Calculated properties

Compound, Symmetry, Theory, "E_onset (direct absorption, α = 1/μm) [eV]", Computed offset of the absorption onset above the band gap [eV], "E_onset (direct absorption, α = 10/μm) [eV]", α_direct at λ = 589 nm [per μm], Limiting efficiency of a 0.5-micrometre-thick solar cell based on the direct absorption spectrum [%]
monoclinic AlAsFNaO4, C2/c, r²SCAN shifted to the HSE06 gap, 6.86, 0.85, 7.20, 0.00, 0.0